Computed values

At the ωB97M(2)//PBE0-D3(BJ) level, the gas-phase reaction W(CO)5(NH3) → W(CO)4(NH3) + CO (remark: this method missed its lab check) shows a bond dissociation enthalpy at 298 K of 177.5 kJ/mol. At the r2SCAN-D4//PBE0-D3(BJ) level, the gas-phase reaction SnMe → Sn + Me (remark: spin-orbit coupling is treated only roughly) shows a bond dissociation enthalpy at 298 K of 195.5 kJ/mol. At the PBE0-D3(BJ) level, the gas-phase reaction Ru(C6H6)(cod) → Ru(C6H6) + cod (cod: 1,5-cyclooctadiene) (remark: not checked against measurements) shows a bond dissociation enthalpy at 298 K of 353.0 kJ/mol and a reaction entropy at 298 K and 1 bar of 216 J/(mol K). At the CCSD(T)//PBE0-D3(BJ) level, the gas-phase reaction BH3(CO) → BH3 + CO shows a bond dissociation enthalpy at 298 K of 94.1 kJ/mol. According to r2SCAN-D4//PBE0-D3(BJ), the gas-phase reaction AlH2(iBu) → AlH2 + iBu (remark: not checked against measurements) has a bond dissociation enthalpy at 298 K of 297.1 kJ/mol. At the r2SCAN-D4//PBE0-D3(BJ) level, the gas-phase reaction ZnMe(NMe2) → Zn(NMe2) + Me (remark: the same calculation in ωB97M-V missed its lab check) shows a bond dissociation enthalpy at 298 K of 292.0 kJ/mol. According to CCSD(T)//PBE0-D3(BJ), the gas-phase reaction SiMe3(CH2Ph) → SiMe3 + CH2Ph has a bond dissociation enthalpy at 298 K of 335.8 kJ/mol. According to ωB97M(2)//PBE0-D3(BJ), the gas-phase reaction SiCl2 → SiCl + Cl has a bond dissociation enthalpy at 298 K of 436.3 kJ/mol. According to CCSD(T)//PBE0-D3(BJ), the gas-phase reaction Mo(NtBu)2Cl2 → Mo(NtBu)2Cl + Cl has a bond dissociation enthalpy at 298 K of 402.0 kJ/mol. According to CCSD(T)//PBE0-D3(BJ), the gas-phase reaction HfCl4 → HfCl3 + Cl (remark: not checked against measurements) has a bond dissociation enthalpy at 298 K of 501.2 kJ/mol. At the ωB97M(2)//PBE0-D3(BJ) level, the gas-phase reaction HfBr → Hf + Br (remark: not checked against measurements; spin-orbit coupling is treated only roughly) shows a bond dissociation enthalpy at 298 K of 401.4 kJ/mol. According to r2SCAN-D4//PBE0-D3(BJ), the gas-phase reaction Hf(SiMe3)(OMe)3 → Hf(OMe)3 + SiMe3 (remark: not checked against measurements) has a bond dissociation enthalpy at 298 K of 241.6 kJ/mol.